Q: What does MS-PBEl give for a (110)-oriented surface of HfTi2C2N (space group I4mm) (6.6 Å thick film)?
A: The density of states within about 0.2 eV of the Fermi level is 0.262 states/eV per atom.

Task: estimate the DFT (r2SCAN) result for a neutral V-on-Co antisite (next to 12 Co) in VCo7 (space group Fm-3m) (32-atom cell) (remark: doubtful).
Answer: mean outward shift of the defect site's first shell of neighbours 0.021 Å and largest shift of a host atom 0.021 Å

Task: estimate the r2SCAN+rVV10 result for neutral antisite P on the Ga sublattice (P_Ga) (site 3 of 4) in InGa4BP6 (space group P3m1) (48-atom cell, chemical potentials of the pure elements).
Answer: formation energy 3.07 eV

Task: estimate the GW (G0W0@r2SCAN) result for a 2D sheet of WSTe (space group R3m) (2-layer).
Answer: calculated band gap 1.17 eV

Task: estimate the DFT (r2SCAN) result for a (010)-oriented surface of Co6GaAl5 (space group Cmmm) (12.0 Å thick film).
Answer: density of states within about 0.2 eV of the Fermi level 0.473 states/eV per atom

Task: estimate the DFT (r2SCAN) result for a Hg atom occupying a Na lattice site (Hg_Na) in NaHF2 (sodium bifluoride) (space group Pnnm) (sublattice concentration 1/8).
Answer: lattice constant a 4.729 Å, lattice constant b 5.582 Å, lattice constant c 3.426 Å, mean distance from the doped site to its 6 nearest neighbours 2.607 Å and change in volume per atom 5.420 %

Q: What does DFT (r2SCAN) give for a (10-10)-oriented surface of ZrAgAl (space group P-62m) (17.6 Å thick film)?
A: The mean distance to the nearest neighbour is 2.686 Å, the distance between the film's outermost nuclei is 16.11 Å and the shortest distance between two atoms is 2.581 Å.

Q: What does AM05 give for a (110)-oriented surface of LaTa2Fe3 (space group P4/mmm) (8.6 Å thick film) (remark: doubtful)?
A: The work function is 3.02 eV.

Task: estimate the TPSSh result for K2LiAlH6 (space group Fm-3m).
Answer: volume 11.5 Å³/atom

Q: What does PBE0 give for a neutral vacant Ga site (Va_Ga) (site 3 of 3) in In3Ga3As2Sb4 (space group P3m1) (simulation box of 36 atoms)?
A: The largest spin moment on one atom is 0.129 μB.

Q: What does r2SCAN+rVV10 give for a neutral vacant Zr site (Va_Zr) (site 2 of 2) in Zr2Ti2CrN5 (space group I4mm) (50-atom cell, chemical potentials of the pure elements) (remark: not the ground state)?
A: The formation energy is 2.68 eV.

Task: estimate the hybrid DFT (HSE06) result for an As atom occupying a Sn lattice site (As_Sn) (site 5 of 7) in Sn7Ge6Si3 (space group P3m1) (sublattice concentration 1/21).
Answer: density of states within about 0.4 eV of the Fermi level 0.151 states/eV per atom

Task: estimate the DFT (PBEsol) result for TaW2Mo (space group Imm2).
Answer: bulk modulus 284 GPa

Task: estimate the hybrid DFT (HSE06) result for Ti2Au2AlTl (space group P-4m2).
Answer: volume 19.8 Å³/atom

Q: What does HSE12s give for SrYF5 (space group C2/c)?
A: The calculated widest gap near the Fermi level is 10.13 eV and the calculated gap between filled and empty levels is 10.13 eV.

Task: estimate the vdW-DF-C09 result for a sheet of Hf2VSnS8 (space group P2/m) (1 layer).
Answer: magnetic moment 0.08 μB/atom

Q: What does DFT (r2SCAN) give for a Sn atom occupying a Ge lattice site (Sn_Ge) in Si7C5Ge2 (space group Imm2) (sublattice concentration 1/4)?
A: The lattice constant a is 3.112 Å, the lattice constant b is 25.76 Å, the lattice constant c is 4.688 Å, the mean distance from the doped site to its 4 nearest neighbours is 2.650 Å and the change in volume per atom is 6.186 %.

Task: estimate the HISS result for a (10-11)-oriented surface of YAgSSe (space group R-3m) (11.2 Å thick film).
Answer: electron affinity 3.52 eV

Task: estimate the DFT (LDA) result for the (100) surface of CoNbGe2 (space group P4/nmm) (12.9 Å film).
Answer: density of states within about 0.2 eV of the Fermi level 0.637 states/eV per atom

Q: What does hybrid DFT (HSE06) give for SrPd2InSi (space group P4/nmm) (remark: doubtful: it includes the strain energy of another functional's geometry)?
A: The formation energy is -0.81 eV/atom.

Task: estimate the HISS result for neutral interstitial S (S_i) in HgZn5S6 (space group P3m1) (simulation box of 48 atoms).
Answer: calculated widest gap near the Fermi level 2.780 eV and calculated gap between filled and empty levels 2.780 eV

Q: What does r2SCAN+rVV10 give for a neutral N interstitial defect (N_i) in HgSb2 (space group P-3m1) (Sb-rich limit, 27-atom supercell) (remark: doubtful: it includes the strain energy of another functional's geometry)?
A: The formation energy is 1.75 eV.

Q: What does DFT (r2SCAN) give for a neutral Co vacancy (site 2 of 2) in IrCo6Ni (space group P-6m2) (24-atom cell)?
A: The mean outward shift of the defect site's first shell of neighbours is -0.017 Å and the largest shift of a host atom is 0.077 Å.

Q: What does GAM give for a (100)-oriented surface of AgSn5 (space group Cmmm) (10.0 Å thick film) (remark: doubtful: it includes the strain energy of another functional's geometry)?
A: The surface energy is 0.42 J/m2.